First-principles data

Within rev-vdW-DF2, CCHCHCCCHC on the (211) surface of iridium is found to have a shortest bond from adsorbate C to surface Ir of 1.99 Å and a longest C-C bond length within the adsorbate of 1.45 Å.